{"compound": "gaseous Al(SiH3)2", "system": "name: bis(silyl)aluminium", "method": "ωB97X-D3(BJ)", "Al–Si distance (center to ligand) [Å]": 2.453, "Si-Al-Si bond angle [deg]": 117}